DFT results

LiLa4CoO8 in Cmmm, orthorhombic was studied in r²SCAN+U, where its nearest-neighbour bond length d(Co–O) equals 1.84 Å, its nearest-neighbour bond length d(Li–O) equals 1.91 Å and its nearest-neighbour bond length d(La–O) equals 2.36 Å. Within r²SCAN+U+rVV10, Fe2RhBr8 in Cm, monoclinic is found to have a nearest-neighbour bond length d(Fe–Br) of 2.30 Å and a nearest-neighbour bond length d(Rh–Br) of 2.48 Å. Within r²SCAN+rVV10, C13H8CuF3N2Se in C2/m, monoclinic is found to have a nearest-neighbour bond length d(H–C) of 1.08 Å, a nearest-neighbour bond length d(N–C) of 1.33 Å, a nearest-neighbour bond length d(C–F) of 1.35 Å, a shortest C–C distance of 1.36 Å, a nearest-neighbour bond length d(C–Se) of 1.95 Å and a nearest-neighbour bond length d(N–Cu) of 2.02 Å. Within r2SCAN, AgAl2O2(AsO4) in C2/c, monoclinic is found to have a nearest-neighbour bond length d(As–O) of 1.67 Å, a nearest-neighbour bond length d(Al–O) of 1.77 Å and a nearest-neighbour bond length d(Ag–O) of 2.40 Å. RbLiRuCl6 in P312, trigonal was studied in r²SCAN+rVV10, where its nearest-neighbour bond length d(Ru–Cl) equals 2.34 Å, its nearest-neighbour bond length d(Li–Cl) equals 2.50 Å and its nearest-neighbour bond length d(Rb–Cl) equals 3.23 Å. C17H14BrNO4 in P-1, triclinic was studied in r²SCAN+rVV10, where its nearest-neighbour bond length d(C–Br) equals 1.91 Å. Within r2SCAN, BaMgCuGe2 in I-4m2, tetragonal is found to have a shortest Ge–Ge distance of 2.60 Å, a nearest-neighbour bond length d(Cu–Ge) of 2.67 Å, a nearest-neighbour bond length d(Mg–Ge) of 2.67 Å and a nearest-neighbour bond length d(Ba–Ge) of 3.43 Å. Cs2Pb3 in C2/c was studied in r2SCAN, where its shortest Pb–Pb distance equals 3.06 Å and its nearest-neighbour bond length d(Cs–Pb) equals 3.87 Å. Cs3RbK2Cl6 in C2/m, monoclinic was studied in r²SCAN+rVV10, where its nearest-neighbour bond length d(K–Cl) equals 3.17 Å, its nearest-neighbour bond length d(Rb–Cl) equals 3.25 Å and its nearest-neighbour bond length d(Cs–Cl) equals 3.39 Å. NbCo9Al2 in P4/mmm, tetragonal was studied in r2SCAN, where its nearest-neighbour bond length d(Co–Al) equals 2.45 Å, its shortest Co–Co distance equals 2.45 Å and its nearest-neighbour bond length d(Nb–Co) equals 2.54 Å. Cs3PdH5 in P4/mbm was studied in r2SCAN, where its nearest-neighbour bond length d(Pd–H) equals 1.65 Å and its nearest-neighbour bond length d(Cs–H) equals 2.98 Å. Within r2SCAN, BaLa4Ag5 in P4/mmm, tetragonal is found to have a nearest-neighbour bond length d(La–Ag) of 3.22 Å and a nearest-neighbour bond length d(Ba–Ag) of 3.58 Å. Within r2SCAN, K2U2O7 in P2_1/c, monoclinic is found to have a nearest-neighbour bond length d(U–O) of 1.86 Å and a nearest-neighbour bond length d(K–O) of 2.68 Å. La2Pt3AgAl4 in P-4m2, tetragonal was studied in r2SCAN, where its nearest-neighbour bond length d(Pt–Al) equals 2.50 Å, its nearest-neighbour bond length d(Ag–Al) equals 2.57 Å and its nearest-neighbour bond length d(La–Pt) equals 3.32 Å. Ca3RhZn3 in C2/m, monoclinic was studied in r2SCAN, where its nearest-neighbour bond length d(Rh–Zn) equals 2.49 Å, its shortest Zn–Zn distance equals 2.56 Å, its nearest-neighbour bond length d(Ca–Rh) equals 3.01 Å and its nearest-neighbour bond length d(Ca–Zn) equals 3.02 Å. Within r²SCAN+U+rVV10, ordered Rb0.5K0.5CoCl4 in P-1, triclinic is found to have a nearest-neighbour bond length d(Co–Cl) of 2.17 Å, a nearest-neighbour bond length d(K–Cl) of 3.12 Å and a nearest-neighbour bond length d(Rb–Cl) of 3.39 Å. SbNH3F6 in C2/c, monoclinic was studied in r²SCAN+rVV10, where its nearest-neighbour bond length d(N–H) equals 1.03 Å, its nearest-neighbour bond length d(H–F) equals 1.71 Å and its nearest-neighbour bond length d(Sb–F) equals 1.88 Å. Rb2Li2SrF7 in C2/m, monoclinic was studied in r2SCAN, where its nearest-neighbour bond length d(Li–F) equals 1.87 Å, its nearest-neighbour bond length d(Sr–F) equals 2.46 Å and its nearest-neighbour bond length d(Rb–F) equals 2.81 Å. Within r²SCAN+U, Rb2AgPuCl6 in I4/m, tetragonal is found to have a nearest-neighbour bond length d(Ag–Cl) of 2.71 Å, a nearest-neighbour bond length d(Pu–Cl) of 2.71 Å and a nearest-neighbour bond length d(Rb–Cl) of 3.38 Å. Within r2SCAN, Hf3Zn3Al in Imm2, orthorhombic is found to have a shortest Zn–Zn distance of 2.48 Å, a nearest-neighbour bond length d(Zn–Al) of 2.49 Å and a nearest-neighbour bond length d(Hf–Zn) of 2.86 Å. Within r2SCAN, MgAg4Zn4 in I4/mmm, tetragonal is found to have a shortest Zn–Zn distance of 2.69 Å, a shortest Ag–Ag distance of 2.79 Å and a nearest-neighbour bond length d(Mg–Ag) of 2.82 Å. Within r2SCAN, La6HgGe2S14 in P3, trigonal is found to have a nearest-neighbour bond length d(Ge–S) of 2.18 Å, a nearest-neighbour bond length d(Hg–S) of 2.69 Å and a nearest-neighbour bond length d(La–S) of 2.90 Å. La4SnTe3 in I4/mmm was studied in r²SCAN+rVV10, where its nearest-neighbour bond length d(La–Sn) equals 3.19 Å and its nearest-neighbour bond length d(La–Te) equals 3.25 Å. Within r2SCAN, Y3Mg3IrCuAu in P-6 is found to have a nearest-neighbour bond length d(Mg–Cu) of 2.69 Å, a nearest-neighbour bond length d(Mg–Au) of 2.90 Å, a nearest-neighbour bond length d(Mg–Ir) of 2.91 Å and a nearest-neighbour bond length d(Y–Ir) of 2.91 Å. Rb2RuBr2Cl4 in I4/mmm was studied in r²SCAN+rVV10, where its nearest-neighbour bond length d(Ru–Cl) equals 2.33 Å, its nearest-neighbour bond length d(Ru–Br) equals 2.50 Å and its nearest-neighbour bond length d(Rb–Br) equals 3.53 Å. BaCaSn3 in P4_2/mmc, tetragonal was studied in r2SCAN, where its shortest Sn–Sn distance equals 2.82 Å, its nearest-neighbour bond length d(Ca–Sn) equals 3.17 Å and its nearest-neighbour bond length d(Ba–Sn) equals 3.75 Å. Within r2SCAN, MgAu2Sn in Cmcm, orthorhombic is found to have a nearest-neighbour bond length d(Mg–Au) of 2.81 Å and a nearest-neighbour bond length d(Au–Sn) of 2.85 Å. Within r2SCAN, Y2Cd3Pb3 in Pmmm, orthorhombic is found to have a shortest Cd–Cd distance of 3.14 Å, a nearest-neighbour bond length d(Y–Pb) of 3.22 Å and a nearest-neighbour bond length d(Cd–Pb) of 3.27 Å. Within r2SCAN, ScPt4 in Imma, orthorhombic is found to have a shortest Pt–Pt distance of 2.62 Å and a nearest-neighbour bond length d(Sc–Pt) of 2.78 Å. Within r²SCAN+U, FrAlCr2O8 in P-3m1, trigonal is found to have a nearest-neighbour bond length d(Cr–O) of 1.60 Å, a nearest-neighbour bond length d(Al–O) of 1.88 Å and a nearest-neighbour bond length d(Fr–O) of 3.22 Å. Within r2SCAN, Ca3NpO6 in R-3, rhombohedral is found to have a nearest-neighbour bond length d(Np–O) of 2.06 Å and a nearest-neighbour bond length d(Ca–O) of 2.30 Å. Ni8GaGe2 in Immm, orthorhombic was studied in r2SCAN, where its nearest-neighbour bond length d(Ni–Ge) equals 2.37 Å, its nearest-neighbour bond length d(Ni–Ga) equals 2.46 Å and its shortest Ni–Ni distance equals 2.48 Å.